Simulation summary

Formula	Space group	Case	Method	Remark	Result
TaW2Mo2	C2/m, no. 12	(001) plane strained biaxially by +1.6%	DFT-r2SCAN	-	atomic volume 16.5 Å³ per atom
PbI2	-	two-dimensional (2D) nanosheet, +2% equibiaxial in-plane strain	TPSS	-	E_strained − E_unstrained 2.489 meV/atom; mean normal membrane stress (tension positive) 0.313 N/m
Bi2AlFeO6	R3, no. 146	-	MACE-MPA-0 (machine-learned potential)	not the ground state	bulk modulus 105 GPa
MoW3S8	Imm2	-	GFN1-xTB (tight binding)	-	directional harmonic mean hole mass ⟨1/mh*⟩⁻¹ 0.753 m₀